First-principles data

amorphous InGaZnO4 quenched at 3 K/ps, O atom (bonded to 1 In, 1 Ga and 1 Zn at 1.86 to 2.10 Å), quenched, defect-free, sample ID 5 by LAK on r2SCAN geometries (remark: such values missed their lab check; a learned potential made the glass) => NQCC C_Q for ¹⁷O 2.57 MHz